| Crystal | Symmetry | Case | Method | Result |
|---|---|---|---|---|
| Ca2Pd2Sn3Ge | Cm | - | v2-sregTM | near-Fermi-level density of states (DOS, window half-width ≈ 0.2 eV) 0.363 states/eV per atom |
| Cd1 Pd7 | Fm3̄m | (110) biaxial strain, ε = +2.4% | HSE06 hybrid DFT | near-Fermi-level density of states (DOS, window half-width ≈ 0.2 eV) 1.006 states/eV per atom; strain energy per atom 10.34 meV/atom; mean in-plane normal stress in the tension-positive convention 4.505 GPa |